Calculations on Ba₂CuO₂Br [No. 166] with DD-r2SCANH with spin-orbit coupling yield a calculated electronic band gap of 4.97 eV. Calculations on Si with 10% Ge, doped with 10^19.55 cm⁻³ Ga, grown at 900 °C with VASP (PBEsol with hybrid band edges) yield a log₁₀(p/cm⁻³) of 19.55, an acceptor ionization energy EA of 0.0396 eV and a supersaturation (μ − μ_sat) of -0.0410 eV.